First-principles data

Task: estimate the DFT (LDA) result for polar orthorhombic (Pca21) ZrO2 with Mg on 3.12% of the cation sites and compensating vacancies on 1.56% of the O sites ((001) film at -2% biaxial strain, one quasi-random Zr31MgO63 cell, uniform polarization reversal with oxygen crossing the cation planes, through Pbcm) (remark: the same calculation in r2SCAN+rVV10 missed its lab check; real films switch at far lower fields).
Answer: intrinsic coercive field from the path's steepest slope (forward) 14.6 MV/cm and intrinsic coercive field from the path's steepest slope (backward) 14.6 MV/cm

Q: What does r2SCAN+rVV10 give for polar orthorhombic (Pca21) Hf0.5Zr0.5O2 with Ce on 3.12% of the cation sites (stress-free, one quasi-random Zr16Hf15CeO64 cell, uniform polarization reversal with the polar and spacer layers swapping roles) (remark: this method missed its lab check; another path to the same state is lower; real films switch at far lower fields)?
A: The intrinsic coercive field from the path's steepest slope (forward) is 16.3 MV/cm and the intrinsic coercive field from the path's steepest slope (backward) is 16.5 MV/cm.

Q: What does DFT-r2SCAN give for Hf0.5Zr0.5O2 (polar orthorhombic, No. 29) doped with Ga and Ta on 6.25% and 6.25% of the cation sites respectively (zero stress, single Hf14Zr14Ga2Ta2O64 SQS, homogeneous polarization switching via the tetragonal phase) (remark: the same calculation in r2SCAN+rVV10 missed its lab check; real films switch at far lower fields)?
A: The intrinsic coercive field from the path's steepest slope (forward) is 8.5 MV/cm and the intrinsic coercive field from the path's steepest slope (backward) is 9.9 MV/cm.

Task: estimate the DFT (LDA) result for polar orthorhombic Hf0.5Zr0.5O2 (space group 29) with cation-site Ga at 6.25% and compensating O vacancies on 1.56% of the O sublattice ((001) layer under equibiaxial strain of -3%, one Hf15Zr15Ga2O63 special quasi-random cell, domain-wall-free polarization reversal through the tetragonal phase) (remark: the same calculation in r2SCAN+rVV10 missed its lab check; real films switch at far lower fields).
Answer: intrinsic coercive field from the path's steepest slope (forward) 10.7 MV/cm and intrinsic coercive field from the path's steepest slope (backward) 8.3 MV/cm

Q: What does DFT-r2SCAN give for polar orthorhombic Hf0.5Zr0.5O2 (space group 29) with cation-site Y at 6.25% and compensating O vacancies on 1.56% of the O sublattice ((001) film, -2% biaxial strain, Hf15Zr15Y2O63 SQS cell, homogeneous polarization switching with polar and spacer layers interchanged) (remark: the same calculation in r2SCAN+rVV10 missed its lab check; real films switch at far lower fields)?
A: The intrinsic coercive field from the path's steepest slope (forward) is 10.6 MV/cm and the intrinsic coercive field from the path's steepest slope (backward) is 8.1 MV/cm.

Q: What does DFT-PBEsol give for polar orthorhombic (Pca21) ZrO2 with Ca on 6.25% of the cation sites and compensating vacancies on 3.12% of the O sites (stress-free, one quasi-random Zr30Ca2O62 cell, uniform polarization reversal with oxygen crossing the cation planes, through Pbcm) (remark: the same calculation in r2SCAN+rVV10 missed its lab check; the polar phase is strongly distorted; real films switch at far lower fields)?
A: The intrinsic coercive field from the path's steepest slope (forward) is 15.1 MV/cm and the intrinsic coercive field from the path's steepest slope (backward) is 19.4 MV/cm.

Q: What does DFT-PBEsol give for wurtzite AlN with B on 8.33% of the cation sites (stress-free, one quasi-random Al44B4N48 cell, uniform polarization reversal through the layered hexagonal structure) (remark: the same calculation in r2SCAN+rVV10 missed its lab check; real films switch at far lower fields)?
A: The intrinsic coercive field from the path's steepest slope (forward) is 29.8 MV/cm and the intrinsic coercive field from the path's steepest slope (backward) is 29.8 MV/cm.

Q: What does r2SCAN+rVV10 give for polar orthorhombic (Pca21) ZrO2 with Bi on 12.5% of the cation sites and compensating vacancies on 3.12% of the O sites (stress-free, one quasi-random Zr28Bi4O62 cell, uniform polarization reversal with oxygen crossing the cation planes, through Pbcm) (remark: this method missed its lab check; real films switch at far lower fields)?
A: The intrinsic coercive field from the path's steepest slope (forward) is 14.4 MV/cm and the intrinsic coercive field from the path's steepest slope (backward) is 12.4 MV/cm.

Q: What does DFT-r2SCAN give for Hf0.5Zr0.5O2 in the polar orthorhombic Pca2_1 structure with Ga replacing 6.25% and Sc replacing 6.25% of the cations, charge-balanced by vacancies on 3.12% of the O sites (zero stress, single Hf14Zr14Ga2Sc2O62 SQS, homogeneous polarization switching via the tetragonal phase) (remark: the same calculation in r2SCAN+rVV10 missed its lab check; a more distorted form of the stress-free polar phase is lower; includes an atom's hop to another site; real films switch at far lower fields)?
A: The intrinsic coercive field from the path's steepest slope (forward) is 14.2 MV/cm and the intrinsic coercive field from the path's steepest slope (backward) is 10.2 MV/cm.

Q: What does r2SCAN+rVV10 give for wurtzite Al0.67Sc0.33N with Ga on 25% of the cation sites (stress-free, one quasi-random Al20Sc16Ga12N48 cell, uniform polarization reversal through the layered hexagonal structure) (remark: this method missed its lab check; real films switch at far lower fields)?
A: The intrinsic coercive field from the path's steepest slope (forward) is 16.0 MV/cm and the intrinsic coercive field from the path's steepest slope (backward) is 16.6 MV/cm.

Task: estimate the DFT-r2SCAN result for HfO2 (Pca2₁) doped with Ce at 6.25% of the cation sublattice ((111) film, -1% biaxial strain, Hf30Ce2O64 SQS cell, homogeneous polarization switching with polar and spacer layers interchanged) (remark: the same calculation in r2SCAN+rVV10 missed its lab check; another path to the same state is lower; real films switch at far lower fields).
Answer: intrinsic coercive field from the path's steepest slope (forward) 12.4 MV/cm and intrinsic coercive field from the path's steepest slope (backward) 12.4 MV/cm

Task: estimate the DFT-r2SCAN result for gallium-doped wurtzite Zn0.67Mg0.33O (12.5% of the cation sites) with 6.25% compensating cation vacancies (zero pressure, single Zn23Mg16Ga6O48 SQS realization, uniform (no nucleation or domain walls) switching through the layered hexagonal structure) (remark: the same calculation in r2SCAN+rVV10 missed its lab check; real films switch at far lower fields).
Answer: intrinsic coercive field from the path's steepest slope (forward) 8.2 MV/cm and intrinsic coercive field from the path's steepest slope (backward) 6.3 MV/cm

Task: estimate the r2SCAN+rVV10 result for Mg/Ta co-substituted wurtzite AlN with cation-site fractions of 16.7% Mg and 8.33% Ta (zero pressure, single Al36Mg8Ta4N48 SQS realization, uniform (no nucleation or domain walls) switching through the layered hexagonal structure) (remark: this method missed its lab check; real films switch at far lower fields).
Answer: intrinsic coercive field from the path's steepest slope (forward) 20.5 MV/cm and intrinsic coercive field from the path's steepest slope (backward) 19.2 MV/cm

Task: estimate the DFT-PBEsol result for polar orthorhombic HfO2 (space group 29) with cation-site Mg at 6.25% and compensating O vacancies on 3.12% of the O sublattice (0 GPa, one Hf30Mg2O62 quasirandom supercell, spatially uniform +P to −P switching, cross-plane oxygen motion through Pbcm) (remark: the same calculation in r2SCAN+rVV10 missed its lab check; real films switch at far lower fields).
Answer: intrinsic coercive field from the path's steepest slope (forward) 22.6 MV/cm and intrinsic coercive field from the path's steepest slope (backward) 17.3 MV/cm

Q: What does DFT-PBEsol give for o-HfO2 (Pca2₁, polar) ((011)-oriented film under -1% epitaxial (biaxial) strain, coherent switching by the shift-across (SA) path through Pbcm) (remark: the same calculation in r2SCAN+rVV10 missed its lab check; real films switch at far lower fields)?
A: The intrinsic coercive field from the path's steepest slope (forward) is 18.4 MV/cm and the intrinsic coercive field from the path's steepest slope (backward) is 18.4 MV/cm.

Task: estimate the DFT-PBEsol result for polar orthorhombic (Pca21) HfO2 with Sr on 6.25% of the cation sites and compensating vacancies on 3.12% of the O sites, with the dopants filling adjacent cation planes in turn, normal to the polar phase's b axis (tetragonal-phase-mediated homogeneous ferroelectric switching, Hf30Sr2O62 supercell, zero external stress) (remark: the same calculation in r2SCAN+rVV10 missed its lab check; the tetragonal structure is no minimum here, so the path may pass by others; real films switch at far lower fields).
Answer: intrinsic coercive field from the path's steepest slope (forward) 17.1 MV/cm and intrinsic coercive field from the path's steepest slope (backward) 10.8 MV/cm

Q: What does DFT-PBEsol give for the wurtzite polymorph of ZnO missing 6.25% of its lattice oxygen with the resulting vacancies uncompensated (no applied stress, Zn48O45 supercell, polarization reversed uniformly by way of the layered hexagonal phase) (remark: the same calculation in r2SCAN+rVV10 missed its lab check; real films switch at far lower fields)?
A: The intrinsic coercive field from the path's steepest slope (forward) is 20.3 MV/cm and the intrinsic coercive field from the path's steepest slope (backward) is 20.3 MV/cm.

Q: What does r2SCAN+rVV10 give for La-doped wurtzite Al0.67Sc0.33N with La on 16.7% of cation sites ((0001) film with εxx = εyy = +1% in the film plane, one Al24Sc16La8N48 SQS supercell, all dipoles reversed together via the layered hexagonal structure) (remark: this method missed its lab check; real films switch at far lower fields)?
A: The intrinsic coercive field from the path's steepest slope (forward) is 21.3 MV/cm and the intrinsic coercive field from the path's steepest slope (backward) is 21.3 MV/cm.

Q: What does DFT-PBEsol give for o-ZrO2 (Pca2₁, polar) ((111) film, +1% biaxial strain, homogeneous switching with exchange of the polar and spacer layers) (remark: the same calculation in r2SCAN+rVV10 missed its lab check; real films switch at far lower fields)?
A: The intrinsic coercive field from the path's steepest slope (forward) is 10.2 MV/cm and the intrinsic coercive field from the path's steepest slope (backward) is 10.2 MV/cm.

Task: estimate the DFT-PBEsol result for Pca2_1 ZrO2:Sn with 3.12% Sn on the cation sublattice and 3.12% uncompensated O vacancies on the O sublattice (0 GPa, one Zr31SnO62 quasirandom supercell, spatially uniform +P to −P switching, cross-plane oxygen motion through Pbcm) (remark: the same calculation in r2SCAN+rVV10 missed its lab check; real films switch at far lower fields).
Answer: intrinsic coercive field from the path's steepest slope (forward) 13.3 MV/cm and intrinsic coercive field from the path's steepest slope (backward) 11.8 MV/cm

Q: What does DFT-r2SCAN give for polar orthorhombic (Pca21) Hf0.5Zr0.5O2 with Ca on 3.12% of the cation sites and compensating vacancies on 1.56% of the O sites ((111) film at -1% biaxial strain, one quasi-random Zr16Hf15CaO63 cell, uniform polarization reversal with the polar and spacer layers swapping roles) (remark: the same calculation in r2SCAN+rVV10 missed its lab check; real films switch at far lower fields)?
A: The intrinsic coercive field from the path's steepest slope (forward) is 9.7 MV/cm and the intrinsic coercive field from the path's steepest slope (backward) is 8.6 MV/cm.

Q: What does DFT-r2SCAN give for polar orthorhombic Hf0.5Zr0.5O2 (space group 29) with cation-site Al at 6.25% and compensating O vacancies on 1.56% of the O sublattice ((001) film with εxx = εyy = -2% in the film plane, one Hf15Zr15Al2O63 SQS supercell, homogeneous reversal via space group Pbcm, O atoms traversing the cation planes) (remark: the same calculation in r2SCAN+rVV10 missed its lab check; real films switch at far lower fields)?
A: The intrinsic coercive field from the path's steepest slope (forward) is 17.0 MV/cm and the intrinsic coercive field from the path's steepest slope (backward) is 13.5 MV/cm.

Q: What does DFT-r2SCAN give for HfO2 (polar orthorhombic, No. 29) doped with Gd and Nb on 3.12% and 3.12% of the cation sites respectively (0 GPa, one Hf30GdNbO64 quasirandom supercell, spatially uniform +P to −P switching, cross-plane oxygen motion through Pbcm) (remark: the same calculation in r2SCAN+rVV10 missed its lab check; real films switch at far lower fields)?
A: The intrinsic coercive field from the path's steepest slope (forward) is 19.0 MV/cm and the intrinsic coercive field from the path's steepest slope (backward) is 19.4 MV/cm.

Task: estimate the r2SCAN+rVV10 result for Na/Sc co-substituted wurtzite ZnO with cation-site fractions of 4.17% Na and 4.17% Sc (zero pressure, single Zn44Na2Sc2O48 SQS realization, uniform (no nucleation or domain walls) switching through the layered hexagonal structure) (remark: this method missed its lab check; real films switch at far lower fields).
Answer: intrinsic coercive field from the path's steepest slope (forward) 13.2 MV/cm and intrinsic coercive field from the path's steepest slope (backward) 12.5 MV/cm